Simulation summary

[DFT (r2SCAN)] Mg3ScZn8 (P3m1), neutral Sc-on-Mg antisite (next to 1 Mg, 3 Sc and 12 Zn), 36-atom cell: density of states within about 0.4 eV of the Fermi energy = 0.372 states/eV per atom
[DFT (r2SCAN)] Cu4Ti (Pnma), (100) face, 6.7 Å film: density of states within about 0.4 eV of the Fermi energy = 0.616 states/eV per atom